Computed values

AgO<sub>3</sub>Rh [R-3c] by DFT (r2SCAN) => volume 11.2 Å³/atom